First-principles data

We ran DFT-PBEsol on a Sb$_{Pt}^{0}$ center (next to 6 Bi) in rhombohedral Pt$_{4}$Bi$_{7}$Sb [R3] (supercell of 24 atoms) and found that its mean radial shift ⟨Δr⟩ of the defect's first neighbours (negative if inward) is 0.198 Å and its largest displacement of a host atom is 0.199 Å. When a V$_{Sb}^{0}$ center in cubic Pd$_{2}$SbHg [Fm$\bar{3}$m] (supercell of 32 atoms) is calculated with DFT (LDA), the mean radial shift ⟨Δr⟩ of the defect's first neighbours (negative if inward) is 0.123 Å and the largest displacement of a host atom is 0.209 Å. We ran DFT-PBE on a Ru$_{Ti}^{0}$ center in B2 TiRu [Pm$\bar{3}$m] (supercell of 32 atoms) and found that its mean radial shift ⟨Δr⟩ of the defect's first neighbours (negative if inward) is 0.036 Å and its largest displacement of a host atom is 0.064 Å. We ran DFT-r2SCAN on a neutral Zr vacancy in ZrTiSi4 [Amm2] (30-atom cell) and found that its mean radial shift ⟨Δr⟩ of the defect's first neighbours (negative if inward) is -0.117 Å and its largest displacement of a host atom is 0.214 Å.